DFT results

Q: What does rev-vdW-DF2 give for I transfer from adsorbed MoO$_2$I$_2$ to the Mo/Si-terminated tetragonal MoSi$_2$(110) surface to give MoO$_2$I* and I* (remark: this method missed its lab check; it probably has a faster way to split)?
A: The activation barrier relative to the adsorbed reactant is 0.20 eV and the E$_{TS}$ relative to the gas-phase reactant is -4.27 eV.

Q: What does rev-vdW-DF2 give for HCOOH(a) → HCO(a) + OH(a) on Mo(110) precovered with 7.1 × 10¹⁴ CO/cm² (1.12 nm² of surface per periodic cell) (remark: this method missed its lab check on clean surfaces' barriers)?
A: The activation barrier relative to the adsorbed reactant is 0.44 eV and the change in transition-state energy from the clean surface, with both energies relative to the gas is 0.46 eV.

Task: estimate the r²SCAN+rVV10//rev-vdW-DF2 result for the reaction Ti(CH3)2Cp2* → Ti(cyclo[CCHCHCHCH])(CH3)2(Cp)* + H* on Si/Ti-terminated Ti5Si3(0001) (remark: the same calculation in rev-vdW-DF2 missed its lab check; run without spin, with rev-vdW-DF2's change with spin added; the program warned about an electronic state; the barrier may be too low, as DFT didn't follow the whole path).
Answer: activation barrier relative to the adsorbed reactant 0.54 eV and E$_{TS}$ relative to the gas-phase reactant -1.38 eV

Task: estimate the r²SCAN+rVV10//rev-vdW-DF2 result for Co(CO)$_3$(NO)* → Co(CO)$_3$* + NO* on I-precovered, Si-terminated CoSi$_2$(111) (5.4 I/nm²) (1.12 nm² of surface per periodic cell) (remark: the same calculation in rev-vdW-DF2 missed its lab check on clean surfaces' barriers; only an estimate, as no saddle converged).
Answer: activation barrier relative to the adsorbed reactant 1.11 eV and E$_{TS}$ relative to the gas-phase reactant 0.69 eV

Q: What does rev-vdW-DF2 give for the reaction Ru(tmm)(CO)3* → Ru(CH2C(CH)CH2)(CO)3* + H* on Ru(10-15) precovered with 8.9 NH per nm² (1.69 nm² cell, tmm: trimethylenemethane) (remark: this method missed its lab check on clean surfaces' barriers)?
A: The activation barrier relative to the adsorbed reactant is 1.10 eV, the E$_{TS}$ relative to the gas-phase reactant is -0.86 eV and the change in transition-state energy from the clean surface, with both energies relative to the gas is 3.20 eV.

Q: What does RPBE//rev-vdW-DF2 give for the reaction AlH(CH3)2* → Al(CH3)2* + H* on Al-terminated RuAl(100) precovered with 1.9 chd per nm² (1.61 nm² cell, chd: 1,3-cyclohexadiene) (remark: the program warned about an electronic state)?
A: The activation barrier relative to the adsorbed reactant is 0.92 eV, the reverse barrier height, E$_b$,rev, from products at infinite separation on the surface is 0.15 eV and the E$_{TS}$ relative to the gas-phase reactant is -0.10 eV.

Q: What does rev-vdW-DF2 give for the splitting of adsorbed Ir(cod) into adsorbed Ir(cyclo[CCH$_2$CH$_2$CHCHCH$_2$CH$_2$CH]) and adsorbed H on iridium(100) (cod: 1,5-cyclooctadiene) (remark: this method missed its lab check)?
A: The activation barrier relative to the adsorbed reactant is 0.55 eV.

Q: What does rev-vdW-DF2 give for the reaction Al(C2H5)3I* → Al(C2H5)3* + I* on Al/Cu-terminated θ-CuAl2(101) (remark: this method missed its lab check; only an estimate, as no saddle converged)?
A: The activation barrier relative to the adsorbed reactant is 0.19 eV.

Q: What does r²SCAN+rVV10//rev-vdW-DF2 give for the reaction RhCl3* → RhCl2* + Cl* on Al/Rh-terminated RhAl(110) precovered with 7.9 CH3 per nm² (1.01 nm² cell) (remark: the same calculation in rev-vdW-DF2 missed its lab check on clean surfaces' barriers; an adsorbed state may be short-lived)?
A: The activation barrier relative to the adsorbed reactant is 0.65 eV.

Task: estimate the r²SCAN+rVV10//rev-vdW-DF2 result for the reaction SiH3Cl* → SiH2Cl* + H* on Si-terminated NbSi2(10-12) precovered with 13.7 Si per nm² (1.53 nm² cell) (remark: the same calculation in rev-vdW-DF2 missed its lab check on clean surfaces' barriers; the layer has a lower arrangement that the search missed).
Answer: activation barrier relative to the adsorbed reactant 0.49 eV and E$_{TS}$ relative to the gas-phase reactant 0.10 eV

Task: estimate the RPBE//rev-vdW-DF2 result for decomposition of adsorbed CH$_3$C to adsorbed CH$_3$ and adsorbed atomic carbon on the Rh(100) surface.
Answer: activation barrier relative to the adsorbed reactant 1.23 eV

Q: What does optB88-vdW//rev-vdW-DF2 give for surface Al(C$_2$H$_5$)$_3$ splitting into Al(C$_2$H$_5$)$_2$ and C$_2$H$_5$, all adsorbed, on Al/Sc-terminated Al$_3$Sc(111) precovered with 3.4 N(CH$_3$)$_2$ per nm² (1.16 nm² of surface per periodic cell) (remark: the same calculation in rev-vdW-DF2 missed its lab check on clean surfaces' barriers; the layer rearranges into a higher form than its reference, and a lower one may exist)?
A: The activation barrier relative to the adsorbed reactant is 0.87 eV.